Calculated properties

With DFT-HSE06, we obtain for a regular Si-Si bond with added H and Cl near the interface of SiO2 on Si(001) (model 2) (d_int = 1.9 Å (in Si, from interface #1)) (remark: one site in one model; one charge is only metastable; this method missed its lab check) an E_t − E_v (+2/+1), Si of -0.31 eV, an E_t − E_v (+2/0), Si of -0.91 eV and an E_t − E_v (+1/0), Si of -1.51 eV.
Calculations on a Zn atom (bonded to 3 O; to 4 O without the defect; 1.64 Å from the defect) at an O vacancy (charge 0; the missing O was bonded to 1 In, 1 Ga and 1 Zn; nearest metals Ga at 1.6 Å, Zn at 1.6 Å, In at 2.0 Å, In at 3.5 Å and Ga at 3.6 Å) in amorphous 2:1:2 indium-gallium-zinc oxide with LAK on r²SCAN geometries (remark: such values missed their lab check; a learned potential made the glass) yield a ⁶⁷Zn quadrupolar coupling constant C_Q of -15.9 MHz.
With DFT-r2SCAN, we obtain for the point defect Mo_Si in beta-carborundum (neutral charge state, spin magnetic moment 2 μ_B) a Mo off-site displacement Δr of 0.00 Å.
Calculations on an intact O2 molecule in the interstitial space of amorphous In–Ga–Zn oxide (In/Ga/Zn = 1/3/6) (void-adjacent site where it sits as triplet O2 in charge state 0, neither O bonded to a metal) with DFT-HSE06 (remark: a learned potential made the glass; not checked against measurements, and a related check on crystals missed; one site in one model) yield an effective correlation energy U_eff of -0.15 eV.
Calculations on a Ga atom (neighbours O at 1.80, 1.85 and 1.88 Å; H at 1.58 Å; nearest metal In at 2.99 Å; 1.58 Å from the defect) at an O vacancy holding one H (charge -1; as H on metal; the missing O was bonded to 1 In and 2 Ga; nearest metals Ga at 1.8 Å, In at 2.0 Å, Ga at 2.7 Å, Ga at 3.0 Å and Ga at 3.5 Å) in a-InGaO (In:Ga = 3:1) with DFT-r2SCAN (remark: such values missed their lab check; a learned potential made the glass; it may ionize in a larger cell; metals trap two of the electrons, and in HSE06 such forms are almost never as stable as charge +1) yield a NQCC C_Q for Ga-71 of 14.5 MHz and an asymmetry parameter η of the electric field gradient tensor of 0.65.
Calculations on an O atom (neighbours Zn at 2.04 Å (which has 4 O), In at 2.15 Å (6 O), In at 2.18 Å (6 O), In at 2.41 Å (6 O)) in amorphous In-Zn oxide (In:Zn = 1:1) (defect-free, quenched sample 4, 1 eV broadening, energy scale calibrated to ZnO's measured peak) with r²SCAN with half a core hole (remark: such values missed their lab check; a learned potential made the glass) yield an oxygen K-edge photoabsorption onset (defined by σ reaching 0.25 Mb) of 531.46 eV, a center of gravity of the O K-edge absorption from 528 to 548 eV of 538.01 eV, an E_peak (O K-edge XAS, peak 1 of 3) of 534.3 eV, an O K-edge absorption peak energy (2nd of 3 peaks) of 536.3 eV and an E_peak (O K-edge absorption, peak 3 of 3) of 538.5 eV.
Calculations on a suspended (110)-oriented film, 1.17 nm in thickness, of tantalum metal (Ta) in Im-3m, no. 229 (5-atomic-layer-thick film) with RPBE on rescaled r²SCAN geometries yield a density of states at the Fermi level of 1.28 states/(eV atom).
Calculations on an adatom of S on the S face on free-standing monolayer MoSSe (Janus 2H) with r²SCAN+rVV10 (remark: not checked against measurements) yield an E_form of the neutral defect relative to bulk α-S of 1.04 eV.